SevenNet-l3i5+D3(BJ) (machine-learned potential) gives RbBa2TaO5 (space group #71) a volume of 18.0 Å³ per atom.